Calculated properties

Compound	Symmetry	Case	Functional	Remark	Result
(2×1)-reconstructed Ge(100) surface with each dimer atom capped by a single H	-	etch step (*Ge)2(*GeH)GeH + H2O(g) + NH3(g) → (*Ge)2(*GeH)Ge(OH) + H2(g) + NH3(g) (H2O replacing H, with NH3 as the proton's relay), simulation box with 1.28 nm² in-plane area	HSE06-D3(BJ)//r2SCAN+rVV10 with a CCSD(T) cluster correction	not checked against measurements	energy of co-adsorption of both molecules prior to reaction (exothermic negative) -0.63 eV; energy of reaction for infinitely separated reactants and products 0.09 eV; reaction energy from separated reactants to adsorbed products -0.36 eV; desorption energy E_des of both gas-phase products 0.45 eV
P_Se in free-standing monolayer 1T-ZrSe2	-	-	hybrid DFT (HSE06)	a carrier spreads over the cell; such sites, shapes and spins missed their lab check	overall spin moment when the charge is 0 1 Bohr magnetons; nearest-neighbour P–Zr distance in charge state 0 2.52 Å; Bader charge of P for the defect in charge state 0 -1.23 e
monoclinic ZrO2	P21/c	point defect Te_O, 4-fold Zr-coordinated O site, mean distance 2.21 Å, total magnetic moment 1 μB for q = +5 and 0 μB for q = +4, metastable configuration for q = +4	DD-r2SCAN	it has rearranged away from the named sites; one charge is never the lowest (negative U); an unsure charge correction; the host also self-traps holes; such values missed their lab check	vertical photoluminescence energy for hole capture at charge +4 0.77 eV; vertical hole photoionization energy of the defect in charge state +5 2.62 eV
Langmuir–Hinshelwood step Zn(C2H5)* + RuF5* → Zn(C2H5)F* + RuF4* on Ru(0001)	-	-	RPBE//rev-vdW-DF2	this method puts whole depositions too far uphill	reaction energy with each species adsorbed separately -0.04 eV
gas-phase reaction Hf(SiH3)Cl3 → Hf(SiH3)Cl2 + Cl	-	-	CCSD(T)//PBE0-D3(BJ)	not checked against measurements	bond dissociation enthalpy at 298 K 523.7 kJ mol⁻¹
α-cristobalite SiO2(101) terminated by 4.9 non-geminal single silanol groups per nm²	-	reaction O-SiH(NMe2)2* → O-SiH(NMeCH2)* + HNMe2 (hydrogen transfer between ligands; following O-H* + SiH(NMe2)3 → O-SiH(NMe2)2* + HNMe2; the grafted Si is bonded to one O of the surface), slab model with a 1.63 nm² lateral cell	transition-state theory on rev-vdW-DF2//r2SCAN+rVV10	not checked against measurements; a lower path may exist	log10(k/s⁻¹) at 100 °C -19.6; log10(k/s⁻¹) at 200 °C -12.8; log10(k/s⁻¹) at 300 °C -8.4; log10(k/s⁻¹) at 400 °C -5.3
monoclinic HfO2	P21/c	interstitial C, charge +4, atom: O with 1 C at 1.39 Å and 3 Hf at 2.22 to 2.81 Å, 1.4 Å from the defect	HSE06 ΔSCF on r2SCAN geometries	such values missed their lab check	ΔEB(O 1s) relative to the same site in the perfect lattice 3.06 eV; O 1s core-level binding energy shift relative to the average over O sites in the perfect crystal 2.80 eV
atomic N adsorbed on W(110), with half a layer of O in threefold hollows (2×1)	-	0.88 adsorbates per nm²	RPA@PBEsol//r2SCAN+rVV10	not checked against measurements; a bond of the surface opens	adsorption energy (negative if bound) -5.87 eV
gaseous ZnEt(NEtMe)	-	name: ethyl(ethylmethylamido)zinc	ωB97X-D3(BJ)	-	Zn–C interatomic distance (central atom to ligand) 1.941 Å; Zn–N distance 1.821 Å; angle C-Zn-N 179 degrees
bare RuAl(110)	-	reacted TiCl4 (split into Cl3Ti (on Al and Ru) and Cl (on Al and Ru)), coverage 1.00 per nm²	r2SCAN on r2SCAN+rVV10 geometries	other products may be lower	work function after adsorption 4.82 eV
HfO2:Mn (Pca2₁, 6.25% cation-site substitution, 3.12% of O sites vacant for charge balance)	-	σ = 0, Hf30Mn2O62 SQS (one configuration), homogeneous P reversal through Pbcm, O anions traversing the metal planes	r2SCAN+rVV10	-	mean anion displacement relative to the cations 0.692 Å; average dynamical charge per anion along the switching path -2.00 e
dissociative attachment of a free electron to GaFI2 (gas phase, products GaI2⁻ and F)	-	-	r2SCAN-D4//ωB97X-D3(BJ)	not checked against measurements	thermochemical threshold at 0 K 1.96 eV
gas-phase dissociative ionization e⁻ + GaMe(CF3) → GaMe + CF3⁺ + 2 e⁻	-	-	CCSD(T)//ωB97X-D3(BJ)	not checked against measurements	thermochemical threshold at 0 K 10.44 eV
the gas-phase dissociation AlCl2(dmp) → AlCl(dmp) + Cl	-	dmp: 3-dimethylaminopropyl	PBE0-D3(BJ)//ωB97X-D3(BJ)	not checked against measurements	BDE at 0 K 5.30 eV
reduced-density amorphous InGaZnO4 (ρ = 4.75 g cm⁻³)	-	Ga atom (bonded to 4 O; 3.37 Å from the defect) at an O vacancy holding two H (charge +2; as one H on metal and a hydroxyl; the missing O was bonded to 2 In, 1 Ga and 1 Zn; nearest metals Ga at 1.9 Å, In at 2.2 Å, In at 2.6 Å, Zn at 2.6 Å and Zn at 3.5 Å)	LAK on r2SCAN geometries	such values missed their lab check; a learned potential made the glass	C_Q(⁷¹Ga) 14.2 MHz
AlN(10-10) with coadsorbed NH2 and H, one on each first-layer Al and N atom, respectively	-	O atom (in C4H10AlO; bonded to C and Al; accepting 2 H bonds from N) of the adsorbed product of the step N-H* + AlMe2(OiPr) → N-AlMe(OiPr)* + CH4, adsorbate coverage of 1.08 per nm²	HSE06 ΔSCF on r2SCAN+rVV10 geometries	not checked against measurements; the product may have lower forms	O 1s core-electron binding energy shift (ΔCEBE) from O bonded to both C and Al in an isolated (CH3)2AlOCH(CH3)2 molecule -1.47 eV
Co on an interfacial Si site (coincidence interface, Si-terminated CoSi2(111) / β-Si3N4(0001))	-	interface area per antisite atom 0.49 nm², commensurate at 4:1 surface cells, 0° twist, Si3N4 strains -1.2% / -1.2%	DFT (r2SCAN)	this method missed its lab check; an idealized interface, with no sites tried inside the Si3N4; the fracture surfaces are metastable	Rice–Wang change in the work of separation per antisite atom on the CoSi2 fracture surface (negative if embrittling) -0.83 eV; change in work of separation normalised per unit area, antisite on the CoSi2 fracture surface -0.27 J m-2
gaseous Cu(nacnac)(CO)	-	name: carbonyl(N,N'-dimethyl-2,4-pentanediiminato)copper	ωB97X-D3(BJ)	-	ZPE 5.527 eV
theta-CuAl2	I4/mcm	vanadium-on-Cu substitution	RPBE	not checked against measurements	lowest eigenvalue of the elastic dipole tensor (positive for lattice expansion) 1.8 eV; intermediate eigenvalue of the elastic dipole tensor (positive for lattice expansion) 3.9 eV; elastic dipole tensor, max. principal value (> 0 for expansion) 3.9 eV
the reaction Ni(tmeda)Cl2* + Al(CH3)2Cl* → Ni(tmeda)Cl* + Al(CH3)2Cl2* on Al/Ni-terminated NiAl(110)	-	tmeda: tetramethylethylenediamine	r2SCAN+rVV10//rev-vdW-DF2	the same calculation in rev-vdW-DF2 missed its lab check; the path may rise further; only an estimate, as no saddle converged; further bonds break past the saddle	Ea relative to separately adsorbed reactants 0.47 eV
gas-phase ion-pair formation e⁻ + Ge(vinyl) → Ge⁺ + C2H3⁻ + e⁻	-	-	PBE0-D3(BJ)//ωB97X-D3(BJ)	not checked against measurements	thermochemical threshold at 0 K 10.31 eV
La2Ru3Ge5	Ibam	r2SCAN-relaxed structure, c < a < b	r2SCAN+SOC	-	G/A (ballistic) across (111) 0.106 ×10¹⁵ S/m²
RP-phase Sr2TiO4 co-doped with 2 La at the Sr site and 2 Sc at the Ti site per 4 f.u.	-	lowest arrangement found, stress-free, space group Pc, the ideal Ruddlesden-Popper cell's axes a ≤ b	PBEsol on r2SCAN+rVV10 geometries	not checked against measurements	mean Born dynamical charge of titanium in the a direction 5.92 e; ⟨Z*bb⟩ of Ti 5.92 e; mean Ti Born charge Z* parallel to the c axis 4.88 e; mean Born dynamical charge of scandium in the a direction 4.85 e; ⟨Z*bb⟩ of Sc 4.85 e; mean Sc Born charge Z* parallel to the c axis 3.78 e
gas-phase reaction Bi(CF3)Cl2 → BiCl2 + CF3	-	-	PBE0-D3(BJ)	-	interatomic distance from bismuth to the carbon atom of the leaving ligand in the reactant 2.325 Å; overall Wiberg-Mayer bond order between the leaving ligand and the rest of the complex 0.78; relaxed force constant (1/compliance constant) of the scissile bond 160 N/m; q_Bader(LG), reactant (LG = leaving group) -0.38 e; unrelaxed electronic dissociation energy 207 kJ mol⁻¹
XeF2 adsorbed on Si0.5Ge0.5(100)-(2×1), with one H on each dimer atom	-	coverage 0.82 per nm², reacted: split into Xe (unbound), F (on Si) and F (on Ge), 2 Xe-F bonds opened	rev-vdW-DF2//r2SCAN+rVV10	not checked against measurements; one random arrangement of the alloy; other products may be lower	reactive chemisorption energy, gas-phase reference (negative = exothermic) -5.44 eV
amorphous In-Ga-Zn oxide (In:Ga:Zn = 1:1:2)	-	Zn atom (with a share of the trapped electrons; neighbours O at 1.91, 1.95 and 2.02 Å; nearest metal In at 2.60 Å; 2.06 Å from the defect) at an O vacancy holding one H (charge -1; as H on metal; the missing O was bonded to 2 Ga and 1 Zn; nearest metals In at 1.8 Å, Zn at 2.1 Å, Ga at 2.7 Å, In at 3.0 Å and Ga at 3.1 Å)	DFT (r2SCAN)	a learned potential made the glass; it may ionize in a larger cell; metals trap two of the electrons, and in HSE06 such forms are almost never as stable as charge +1	increase in s-electron count within the atomic sphere relative to the same atom without the defect 0.05
4H-SiC	P63mc	Ru on C's site, 4H polytype, quasi-cubic (k) C site, neutral	DFT (r2SCAN)	-	Ru displacement from the ideal lattice site 0.08 Å
regular Si-O bond near the interface of HfO2/SiO2 on Si0.75Ge0.25(001) strained to Si	-	0.5 Å into the amorphous SiO2 from interface 1, the upper (001) face of Si0.75Ge0.25 against SiO2, total charge 0, reaction: Si-O + H2O → Si-OH + H-O	r2SCAN+rVV10	one path at one site in one model; the end differs between HSE06 and r2SCAN; not checked against measurements	ΔEFS vs. neutral site + H2O(g) 0.16 eV
In2O3 (amorphous)	-	reaction In-O + H2O → In-OH + H-O of one molecule with one In-O bond, at the bond with the lowest TS energy found	rev-vdW-DF2 on r2SCAN+rVV10 geometries	barely checked against measurements; a learned potential made the glass; probably about 0.2 eV too low, to judge by coupled cluster on molecules; the search is unsure in glasses with a metal; the molecule may have easier ways to react; the attacked bond doesn't fully break	activation energy relative to the molecule's lowest-energy state next to the bond 0.46 eV
the reaction SiH2OC(CH3)(CHC(CH3)(O))* → acac* + SiH2* on Ni(111)	-	acac: acetylacetonate	r2SCAN+rVV10//rev-vdW-DF2	not checked against measurements	reaction energy with each species adsorbed separately 0.15 eV
amorphous In-Zn oxide (In:Zn = 1:3)	-	O atom (neighbours Zn at 1.95 Å (which has 3 O), Zn at 1.98 Å (4 O), Zn at 2.10 Å (3 O), In at 2.22 Å (6 O), Zn at 2.41 Å (4 O); 2.23 Å from the defect) at an O vacancy holding one H (charge -1; as H on metal; the missing O was bonded to 4 Zn; nearest metals Zn at 1.3 Å, Zn at 1.7 Å, Zn at 1.7 Å, Zn at 2.8 Å and In at 3.3 Å)	r2SCAN ΔSCF	not checked against measurements; a learned potential made the glass; it may ionize in a larger cell; metals trap two of the electrons, and in HSE06 such forms are almost never as stable as charge +1; includes a lasting rearrangement of the glass; without the cell's charged background, about 0.2 eV higher per unit of positive charge	core-electron binding energy shift ΔCEBE of O 1s from the O mean in the defect-free film -0.54 eV
Si30C10O55H30 model of organosilicate glass (SiCOH) with a methyl-to-silicon ratio of 1:3	-	one H2 molecule, at one cell's bottleneck, in a ring of 13 Si and 13 O atoms, centred 1.55 Å from the nearest atom of the undisturbed glass, closest contact H to H 2.10 Å, at the transition state	r2SCAN+rVV10	the glass is a bond-switching model	net charge of the molecule from Bader analysis 0.00 e; bond distance within the molecule 0.741 Å; displacement of the most displaced atom of the amorphous host 0.78 Å; ΔE_strain of the amorphous host 0.13 eV